Calculated properties

Crystal; Space group; Case; Functional; Remark; Surface energy σ [J/m^2]
Ca3Pt2Au (1 0 0) surface; No. 65; 4.9 Å film; AM05; doubtful: it includes the strain energy of another functional's geometry; 0.82
Y2BiSbO8 (0 1 0) surface; No. 65; 10.8 Å film; DFT-LDA; doubtful: it includes the strain energy of another functional's geometry; 0.86
TaRu2In (1 1 0) surface; No. 123; 9.0 Å film; r2SCAN meta-GGA; -; 2.12
RbAuS2 (1 0 0) surface; No. 127; 15.3 Å film; optB88-vdW; doubtful: it includes the strain energy of another functional's geometry; 0.36
LiCaCoH6 (1 1 0) surface; No. 216; 4.7 Å film; DFT (PBEsol); -; 0.58
Y3Sb2S (10-10) surface; No. 164; 14.4 Å film; PET-OMat-S (machine-learned potential); -; 1.11
Sc4Ru3Ga (10-10) surface; No. 166; 6.5 Å film; HSE06 hybrid DFT; doubtful: it includes the strain energy of another functional's geometry; 2.09
Sc4RhInGa2 (11-20) surface; No. 166; 9.5 Å film; MACE-MPA-0 (machine-learned potential); -; 0.99
Tl2ZnF4 (1 0 0) surface; No. 139; 4.1 Å film; DFT (PBEsol); -; 0.22
ScRhCuAl (1 1 0) surface; No. 216; 13.1 Å film; r2SCAN meta-GGA; -; 1.48
UAsS; I4/mmm; (100) surface, 3.8 Å film; DFT-LDA; -; 1.26
Au5Cu (10-10) surface; No. 189; 12.7 Å film; r2SCAN+SOC; -; 1.12
AuInTe2 (0 0 1) surface; No. 121; 6.9 Å film; r2SCAN+SOC; -; 0.09
ordered In0.6Ga0.4Te0.6Se0.4 (1 0 0) surface; No. 139; 4.2 Å film; PET-OMat-S (machine-learned potential); -; 0.07
AcCN2F (0 1 0) surface; No. 11; 6.2 Å film; SevenNet-0 (machine-learned potential); -; 0.60
Sr2TiPtO6 (1 0 0) surface; No. 87; 5.5 Å film; SevenNet-0+D3(BJ) (machine-learned potential); -; 1.20
Pb3Sn2S2Se3; R3m; (11-20) surface, 6.3 Å film; PET-MAD-S 1.6 (machine-learned potential); doubtful: the cells may differ in a second way, such as a distortion that only some of them made, so their differences needn't come from the stated change; 0.48
dizirconium silicide (1 0 0) surface; No. 139; 3.9 Å film; r2SCAN meta-GGA; -; 1.87
SrPd2In (10-10) surface; No. 166; 8.0 Å film; SevenNet-0 (machine-learned potential); -; 0.77
Sc2Co3Ga (10-10) surface; No. 194; 12.9 Å film; DFT (PBEsol); -; 2.25
CoGa2Al6 (1 1 0) surface; No. 71; 13.5 Å film; OFR2; doubtful: it includes the strain energy of another functional's geometry; 1.03
RuNi2Cu2Al5 (1 1 0) surface; No. 123; 4.2 Å film; r2SCAN meta-GGA; -; 1.70
Ta2NiGe (0 0 1) surface; No. 11; 13.1 Å film; HSE12; doubtful: it includes the strain energy of another functional's geometry; 2.62
YSc2Pd4Zn; R-3m; (11-20) surface, 4.6 Å film; r2SCAN meta-GGA; -; 1.18
SrPdSi3 (1 0 0) surface; No. 107; 8.5 Å film; r2SCAN+SOC; doubtful: it includes the strain energy of another functional's geometry; 0.87
vacancy-ordered double perovskite cesium hexabromotellurate(IV); -; (1 1 1) surface plane, 12.6 Å film; r2SCAN meta-GGA; -; 0.08
LaYAgCu; P4mm; (110) surface, 5.0 Å film; DFT (PBEsol); -; 0.98
NbWMo2C2 (0 0 1) surface; No. 4; 18.2 Å film; SOGGA; doubtful: it includes the strain energy of another functional's geometry; 3.69
NiAu4 (1 0 1) surface; No. 87; 10.0 Å film; DFT-LDA; doubtful: it includes the strain energy of another functional's geometry; 1.72
ordered CdSe0.5Te0.5 (1 0 0) surface; No. 31; 4.5 Å film; r2SCAN meta-GGA; -; 0.26
Ba2Au5Ga (1 0 0) surface; No. 107; 16.3 Å film; MACE-MPA-0 (machine-learned potential); -; 0.56
Ca2MgAg3 (10-10) surface; No. 164; 4.3 Å film; vdW-DF2; doubtful: it includes the strain energy of another functional's geometry; 0.74